1. HfMo2 (111)/PrH2 (111) junction: r2SCAN+rVV10 interfacial work of separation 2.37 J m-2, shortest interatomic distance across the interface 1.90 Å, work function of HfMo2 minus that of PrH2 2.05 eV
2. Hf2Si (211)/PtCoO2 (01-12) junction: r2SCAN+rVV10 interfacial work of separation 3.86 J m-2, shortest interatomic distance across the interface 1.99 Å, work function of Hf2Si minus that of PtCoO2 -0.75 eV
3. film of crystalline Hf3YN4 on a-HfO2, with 2 O/nm² at the interface: r2SCAN with HSE06 band edges (remark: a learned potential made the glass; doubtful) φBp 4.401 eV
4. film of crystalline NbAlN2 on a-ZrO2, with 2 O/nm² at the interface: r2SCAN with HSE06 band edges (remark: a learned potential made the glass; doubtful) φBp 4.213 eV
5. Al0.5Ga0.5P/GaP heterostructure grown on GaP(001): HSE06 with spin–orbit coupling CBM of GaP relative to Al0.5Ga0.5P 0.299 eV, VBM of Al0.5Ga0.5P relative to GaP -0.294 eV, theoretical energy gap of Al0.5Ga0.5P 2.213 eV, theoretical energy gap of GaP 2.218 eV
6. IrGe/GaN (10-10): r2SCAN with HSE06 band edges (remark: this method failed its lab check) φBn 0.94 eV, φBp 2.21 eV
7. LaCuOS (001)/cubic C (100) junction: r2SCAN+rVV10 shortest interatomic distance across the interface 1.89 Å
8. In (101) on a Ge (100) substrate: r2SCAN+rVV10 with HSE06 band edges (remark: this method failed a lab check: a barrier's change between two metals on one substrate) φBn 0.71 eV, φBp -0.04 eV; vs measured: In on Ge: Schottky barrier for electrons 0.64 eV (300 K, n-type, highest reported value)
9. La3Sn7/AlGaAs2 (110): r2SCAN meta-GGA specific interface energy γi 0.12 J m-2
10. Lu3Si5/Si (110), with interfacial Pt: r2SCAN with HSE06 band edges (remark: this method failed its lab check) φBn 0.65 eV, φBp 0.47 eV
11. W2C (101)/CaZn2As2 (0001) junction: r2SCAN+rVV10 (remark: this method failed a lab check: work of separation) interfacial work of separation 2.48 J m-2
12. a-Ga0.9Ta0.1O1.6/Ge interface: r2SCAN meta-GGA (remark: a learned potential made the glass; this method failed its lab check) insulator density 5.437 g/cm³, relative permittivity of the insulating film at optical frequencies 3.499